Computed values

ZrInSe (P4/nmm) by WC -> mean density of states in a window of roughly ±0.2 eV centred on EF 0.528 states/eV per atom